When PdNb₂Si₂ (Immm, #71) is calculated with PET-OMat-S (machine-learned potential) (remark: without LO-TO splitting), the highest optical phonon frequency at Γ is 476 cm⁻¹.
We ran r2SCAN meta-GGA on cubic perovskite YbCsCl₃ (uniaxial strain ∥ [110]: +1.6%) (remark: without LO-TO splitting) and found that its highest optical phonon frequency at Γ is 238 cm⁻¹.
When Mg₅CuY (P4/mmm, #123) is calculated with r2SCAN meta-GGA (remark: without LO-TO splitting), the highest optical phonon frequency at Γ is 262 cm⁻¹.
We ran DFT (PBEsol) on PbSnSr₂Si (Pm, #6) ((010)-plane biaxial strain: -2.4%) (remark: without LO-TO splitting) and found that its highest optical phonon frequency at Γ is 297 cm⁻¹.
We ran DFT (PBEsol) on HfHgCu4 (F-43m) (remark: without LO-TO splitting) and found that its highest optical phonon frequency at Γ is 330 cm⁻¹.
We ran PET-OMat-S (machine-learned potential) on InTl₃Ba₄P₄ (Cm, #8) (remark: without LO-TO splitting) and found that its highest optical phonon frequency at Γ is 231 cm⁻¹.
We ran PET-OMat-S (machine-learned potential) on CaSeO₄ (Pmn2₁, #31) (remark: without LO-TO splitting) and found that its highest optical phonon frequency at Γ is 864 cm⁻¹.
When Zn₂LaBaSi₂ (P3̄m1, #164) ((0001)-plane biaxial strain: +1%) is calculated with r2SCAN meta-GGA (remark: without LO-TO splitting), the highest optical phonon frequency at Γ is 287 cm⁻¹.